According to WC, ScVO3 [Pnma] has a maximum local spin moment of 1.729 μB. At the HISS level, a hexagonal U₃O₈(10-10) slab (5.9 Å thick film) shows a maximum local spin moment of 0.863 μB.